First-principles data

compound; symmetry; case; theory; substitution energy E_sub [eV]
TaSi2; P3_112; Sb-on-Si substitution, 1 out of 18; MACE-MPA-0 (machine-learned potential); 2.0